Computed values

Calculations on HfSnO<sub>4</sub> (P-4m2) with PBE yield a formation energy of -2.50 eV/atom.
With PET-OMat-S (machine-learned potential), we obtain for CoV2S2Se2 (Cm) (-0.5% biaxial strain in the (001) plane) a volume of 15.5 Å³/atom.
Calculations on beta-silicon nitride (ε<sub>biax</sub> = +3% in the (11-20) plane) with PBEsol (remark: doubtful) yield an energy relative to the unstrained cell of 26.29 meV/atom.
Calculations on InAl<sub>3</sub>O<sub>6</sub> (Cm) (ε<sub>biax</sub> = -1% in the (001) plane) with PBE yield a volume of 10.7 Å³/atom.
Calculations on PtGe<sub>3</sub>Se<sub>3</sub>Te (P4/mmm) (uniaxial strain ∥ [110]: +2%, transverse dimensions constant) with LDA (remark: doubtful) yield a density of states within about 0.2 eV of the Fermi level of 0.259 states/eV per atom.
Calculations on Ta<sub>3</sub>Pt<sub>3</sub>Ge<sub>2</sub>Si (P-6) (same cell size and shape as Ta<sub>3</sub>Co<sub>3</sub>Ge<sub>2</sub>Si) with PBEsol yield a density of states at the Fermi level of 0.667 states/eV per atom.
Calculations on Ta<sub>4</sub>Al<sub>3</sub>Ru (Im-3m) with optB86b-vdW yield a formation energy of 0.03 eV/atom.
Calculations on Ce<sub>2</sub>SnSiO<sub>8</sub> (I-4m2) (ε<sub>biax</sub> = -1% in the (110) plane) with SevenNet-0 (machine-learned potential) (remark: without LO-TO splitting) yield a highest zone-center phonon of 831 cm-1.
With PBE, we obtain for SrCaCu<sub>2</sub>Bi<sub>4</sub> (P4mm) (remark: doubtful) a density of states within about 0.2 eV of the Fermi level of 0.483 states/eV per atom.
With HSEsol, we obtain for HgZn5Se3Te3 (P3m1) a theoretical smallest direct gap of 0.379 eV.
Calculations on Lu<sub>4</sub>ZrO<sub>4</sub>Se<sub>4</sub> (C2/m) with PBE yield a volume of 18.8 Å³/atom.
With PBE+D3, we obtain for cesium hexafluorogermanate (Cs<sub>2</sub>GeF<sub>6</sub>) (Fm-3m) a shear modulus (Hill average) of 5.24 GPa, a Young's modulus (Hill average) of 14.15 GPa, an elastic constant C11 of 23.30 GPa, an elastic constant C12 of 12.07 GPa and an elastic constant C44 of 5.00 GPa.
With PBE, we obtain for Fe<sub>2</sub>CoPt (Pmm2) a formation energy of -0.12 eV/atom.
With PBE, we obtain for Co<sub>3</sub>Ni<sub>2</sub>Si<sub>10</sub> (C2/m) a formation energy of -0.46 eV/atom.
With PBE+U, we obtain for Rb<sub>2</sub>VMo<sub>3</sub>O<sub>12</sub> (C2) a magnetic moment of 0.06 μB/atom.
With PET-OMAD-S (machine-learned potential), we obtain for TiVMoN3 (P3m1) a volume of 9.2 Å³/atom.
Calculations on cubic double perovskite Sr<sub>2</sub>GaSbO<sub>6</sub> (ε<sub>biax</sub> = +1% in the (110) plane) with PBEsol yield a density of 6.193 g/cm³, a mean distance to the nearest neighbour of 2.133 Å, a shortest distance from O to its first shell of neighbours of 1.967 Å, a longest distance from O to its first shell of neighbours of 1.993 Å and a strain normal to the (110) plane of -0.632 %. Experiment gives unstrained Sr2GaSbO6 (tetragonal, I4/m) a density of 6.22 g/cm³.
With PBEsol, we obtain for NaBiZr<sub>2</sub>O<sub>6</sub> (P4mm) (remark: doubtful) a hole mass (harmonic mean over directions) of 1.820 m_e.
With SCAN, we obtain for a sheet of MoSSe (+3% biaxial strain in its plane) an electron affinity of 4.63 eV.
Calculations on Sc2ZrAs2S2 (Pmmm) (-1.5% biaxial strain in the (010) plane) with rSCAN yield a density of states within about 0.2 eV of the Fermi level of 0.360 states/eV per atom.
Calculations on V<sub>2</sub>AgO<sub>4</sub> (I4<sub>1</sub>/amd) (treated as non-magnetic) with PBE yield an energy relative to the ferromagnetic start of 262.9 meV per V atom.
With HSE06+SOC, we obtain for a sheet of ZrSSe a theoretical smallest direct gap of 1.913 eV.
With PBEsol, we obtain for Fe<sub>3</sub>IrPtNi (P4mm) (same cell size and shape as Fe<sub>3</sub>CoPtNi) a density of states within about 0.2 eV of the Fermi level of 1.219 states/eV per atom, a spin polarisation near the Fermi level of -24.90 % and a largest spin moment on one atom of 2.705 μB.
Calculations on Mg3Cd2O5 (I4/mmm) (+2.4% biaxial strain in the (100) plane) with PBEsol yield a volume of 11.5 Å³/atom.
With PBE+U, we obtain for Li3GdBr6 (C2/c, monoclinic) a largest spin moment on one atom of 6.860 μB.
Calculations on WMoSi<sub>2</sub>C<sub>4</sub> (P3m1) (P3m1 atomic arrangement with 10% mixed pairs) with AM05 yield a theoretical band gap of 0.00 eV.
With LDA, we obtain for La<sub>2</sub>LuAlO<sub>6</sub> (C2/m) (+0.8% [001] uniaxial strain) a volume of 12.3 Å³/atom.
Calculations on Zr<sub>3</sub>Se<sub>2</sub>S<sub>4</sub> (P-1) with PBE+D3(BJ) yield a theoretical smallest direct gap of 1.038 eV.
Calculations on wurtzite silicon carbide (ε<sub>biax</sub> = +2.4% in the (10-10) plane) with PBE yield an electron effective mass of 0.37 m_e. When unstrained SiC (phase not stated) is measured, the electron mass is 0.6 m_e (mean value).
With PBEsol, we obtain for a freestanding sheet of NbSnS<sub>4</sub> (uniaxial strain of +0.75% in the sheet plane, transverse to the shortest primitive vector) a transverse strain in the plane of -0.164 %.
With PET-OMat-S (machine-learned potential), we obtain for ScGaAl2N4 (P3m1) a formation energy of -1.22 eV/atom.
Calculations on Ca<sub>6</sub>Bi<sub>3</sub>Br<sub>2</sub>Cl (P31m) with LAK yield a theoretical smallest direct gap of 1.259 eV.